At the dielectric-dependent PBE0 level, the GaN/a-Sc0.8Si0.2O1.16N0.29 interface (remark: a learned potential made the glass) shows a theoretical insulator gap of 4.849 eV.
According to r2SCAN+rVV10, Pm-3m ZrRh3(100) on P213 CoSi(100) has a work of separation of 4.25 J/m², a shortest distance across of 2.23 Å and a contact potential of 0.18 eV.